Hf4CrCN4 (space group I4mm) by PBEsol → net moment 0.28 μB per atom
HfMn2Zn3 (space group P4/mmm) by HSE06 (remark: not the ground state) → net moment 1.42 μB per atom
In4B2As5Sb (space group P3m1) by SevenNet-0 (machine-learned potential) → volume 24.6 Å³ per atom
trigonal CdMgS2 (space group P3m1), -1% biaxial strain parallel to (10-10) by MS1 → hole mass (harmonic mean over directions) 0.611 m_e, energy relative to the unstrained cell 1.463 meV/atom, mean in-plane stress, positive in tension -0.842 GPa